Calculated properties

compound & symmetry & case & theory & remark & result \\
\hline
CuCd2GaSe4 & Pmn21 & - & DFT-LDA & doubtful: it includes the strain energy of another functional's geometry & formation energy -0.43 eV/atom \\
HfTi3Zr8N4 & C2/m & - & SevenNet-l3i5 (machine-learned potential) & - & shear sound speed (polycrystalline) 2.753 km s⁻¹; elastic-constant Debye temperature TD 356.0 K \\
RbH₃O₂ & Cc, #9 & Se(O) center (3-fold site), 1 in every 12 substituted & HSEsol & - & theoretical largest spacing between adjacent energy levels near the Fermi level 3.623 eV; theoretical gap between the highest occupied and lowest unoccupied levels 3.623 eV \\
Sc₄SiSe₃(100) surface & I4/mmm, #139 & film thickness 8.1 Å & HSE & doubtful: it includes the strain energy of another functional's geometry & surface energy per unit area 0.59 J/m2 \\
manganese(II) hexafluorotitanate(001) surface & Fm3̄m, #225 & film thickness 7.9 Å & HISS & - & conduction band minimum below the vacuum level 4.41 eV \\
Zr2CoGa3 & - & (10-10) film, about 9 Å thick (on the ordered crystal's own axes), with Al for the outermost Ga & GGA-PBEsol & - & average nearest-neighbor distance ⟨dNN⟩ 2.632 Å; vertical height h between the lowest and highest atoms 7.729 Å; nearest-neighbour distance from a substitution site to the rest of the slab 2.567 Å \\
Hf₃SnS₄Se₄ & P3m1, #156 & Br(S) center (site 2 of 4), 1 in every 12 substituted & HSE06+D3(BJ) & doubtful & net spin magnetization integrated over the cell 0.500 Bohr magnetons; largest single-site spin moment (m_max) 0.111 Bohr magnetons \\
La₃CuAl₃Si₂ & P31m, #157 & Va(Al) (q = 0) center, 27-atom cell, μi = μi(pure element) & HSE & doubtful: it includes the strain energy of another functional's geometry & ΔEf 1.39 eV \\
Zr₂S₃ & P3̄1c, #163 & Zrᵢ (q = 0) center, 40-atom supercell, Zr-rich conditions & MS0 & doubtful: it includes the strain energy of another functional's geometry & ΔEf -0.36 eV \\
BaLaRu₂Ge₂ & P4mm, #99 & Ag(Ru) center, 1 in every 8 substituted & SOGGA & doubtful: it includes the strain energy of another functional's geometry & ΔE_sub 0.83 eV \\
Cs₂LaAgI₆(101̄0) surface & P3̄m1, #164 & film thickness 21.7 Å & HSE & - & conduction band minimum below the vacuum level 2.26 eV \\
Fr₂NaAlCl₆(110) surface & Fm3̄m, #225 & film thickness 7.3 Å & r2SCAN+rVV10 & - & theoretical Eg (direct) 4.583 eV \\
Ca₄Ag₂AuBi & R3̄m, #166 & - & PET-OMat-S (machine-learned potential) & - & V/N 26.7 Å³ per atom \\
Nb₄W₂Mo₃(112̄0) surface & P3̄m1, #164 & film thickness 6.8 Å & r²SCAN & - & theoretical bandgap energy 0.00 eV \\
Y₉AgPd₅Cu₃ & Cm, #8 & two widely spaced dopants & r²SCAN & - & minimum distance between the two silver atoms 4.941 Å \\
ordered Hf₀.₅Ti₁.₅P & I4mm, #107 & Va(P) (q = 0) center (next to 4 Hf and 5 Ti), simulation box of 30 atoms & vdW-DF3-opt2 & - & density of states within about 0.4 eV of the Fermi energy 0.713 states/eV per atom \\